DFT results

With r²SCAN on HSE06 geometries, we obtain for the complex formed by a substitutional Au impurity and H in an interstitial position in silicon-I (charge -1, spin 1/2, about C1 symmetry, nucleus: Si with 3 Si at 2.32 to 2.34 Å, 1 H at 2.40 Å and 1 Au at 2.41 Å, 4.08 Å from the atom with the most spin) (remark: rough, as it's sensitive to the k-mesh; the isotropic part lacks core polarization) an isotropic ²⁹Si hyperfine coupling a of 25.6 MHz and an axial ²⁹Si hyperfine coupling b (A∥ = a + 2b) of 1.76 MHz.